Simulation summary

With HISS, we obtain for a vacant hafnium site in monoclinic hafnia [P2₁/c, #14] (net spin 1 μB at charge +1 and 0 μB at charge 0) (remark: the same atoms are lower as another defect; such barriers missed their lab check, and real ones can be far lower) a classical activation energy for electron capture at charge +1, from the CC diagram of 2.23 eV and a ΔEb for e⁻ capture (Marcus), initial charge state +1 of 2.49 eV.